Computed values

As2VW (Pmc21, orthorhombic); optB86b-vdW (remark: doubtful: it includes the strain energy of another functional's geometry); formation energy per atom -0.25 eV per atom
Bi2CaO6Ti (R3, rhombohedral); SevenNet-0 (machine-learned potential); formation energy per atom -2.19 eV per atom
Sb2Se (C2/m, monoclinic); OFR2 (remark: doubtful: it includes the strain energy of another functional's geometry); formation energy per atom 0.00 eV per atom
AlCo3Nb2 (P4/mmm, tetragonal); r2SCAN; formation energy per atom -0.17 eV per atom
HfPb2Pd9 (P-3m1, trigonal); PBEsol; formation energy per atom -0.49 eV per atom
Mo3Ta4 (C2/m, monoclinic); WC (remark: doubtful: it includes the strain energy of another functional's geometry); formation energy per atom -0.17 eV per atom
Ga2In2S5Se (C2, monoclinic); PET-OMat-S+D3(BJ) (machine-learned potential); formation energy per atom -0.59 eV per atom
CdZn3O4 (R-3m); r2SCAN; formation energy per atom -1.45 eV per atom
HfTe10Ti4 (P-3m1, trigonal); PET-MAD-S 1.6 (machine-learned potential) (remark: doubtful: it includes the strain energy of another functional's geometry); formation energy per atom -0.86 eV per atom
Ta4AuC2Bi (P-6m2); PET-MAD-S 1.6 (machine-learned potential); formation energy per atom -0.32 eV per atom
B3Ga4N7 (R3m, rhombohedral); HSE06; formation energy per atom -0.45 eV per atom
Co2HfPd2Zn2Zr (P-4m2, tetragonal); r2SCAN (remark: doubtful: it includes the strain energy of another functional's geometry); formation energy per atom -0.39 eV per atom
Mo2S2Se4Ta (P3m1, trigonal); r2SCAN+D3(BJ); formation energy per atom -0.91 eV per atom
wolframite-type iron vanadate; PBEsol; formation energy per atom -1.89 eV per atom; vs expt.: FeVO4 (P-1): formation enthalpy = -277.72 kcal/mol (298 K)
BC2Re2Sc2 (P1, triclinic); OFR2 (remark: doubtful: it includes the strain energy of another functional's geometry); formation energy per atom -0.45 eV per atom
Al4As4BP (Imm2, orthorhombic); r2SCAN; formation energy per atom -0.41 eV per atom
Se2Te (Pa-3, cubic); HSE06+D3(BJ); formation energy per atom 0.20 eV per atom
AgSbZr (Pnma, orthorhombic); r2SCAN; formation energy per atom -0.36 eV per atom
HfN3W2 (P21/m, monoclinic); PBEsol; formation energy per atom -0.71 eV per atom
AgAl3Cu3 (I4mm, tetragonal); MS-PBEl (remark: doubtful: it includes the strain energy of another functional's geometry); formation energy per atom -0.16 eV per atom
BeHg2SeTe2 (Cm, monoclinic); mBEEF (remark: doubtful: it includes the strain energy of another functional's geometry); formation energy per atom -0.23 eV per atom
In3B2P5 (P4/mmm); HSE06 (remark: doubtful: it includes the strain energy of another functional's geometry); formation energy per atom 0.60 eV per atom
Bi2PdU (P4/nmm, tetragonal); PET-OMat-S (machine-learned potential); formation energy per atom -0.19 eV per atom
O8Pb5Sn3 (Cm, monoclinic); LDA (remark: doubtful: it includes the strain energy of another functional's geometry); formation energy per atom -1.43 eV per atom
titanium monoboride (I41/amd, tetragonal); r2SCAN+rVV10; formation energy per atom -0.89 eV per atom; vs expt.: TiB (Pnma): formation enthalpy = -38.3 kcal/mol (298 K, high-temperature equilibrium)
Pb3S2Te (P-3m1, trigonal), P3m1 order with 33% unlike pairs; r2SCAN; formation energy per atom -0.60 eV per atom
Mg6Mo (Fm-3m, cubic); HSE06; formation energy per atom 0.26 eV per atom
Al2Mo5W (P-4m2, tetragonal); r2SCAN+D3(BJ) (remark: doubtful: it includes the strain energy of another functional's geometry); formation energy per atom -0.23 eV per atom
Bi3CuLa2Rh4 (P-4m2, tetragonal); MACE-MPA-0 (machine-learned potential) (remark: doubtful: it relaxed to a cell whose proportions differ from the given one's by over 8%); formation energy per atom -0.49 eV per atom
Pt2S2Se4Zr (P3m1, trigonal); r2SCAN+D3(BJ); formation energy per atom -0.87 eV per atom
Sn2ZrSe5Te (P3m1); HSE06 (remark: doubtful: it includes the strain energy of another functional's geometry); formation energy per atom -0.71 eV per atom
AgHgNi2Sc4 (R-3m, rhombohedral); r2SCAN+rVV10; formation energy per atom -0.37 eV per atom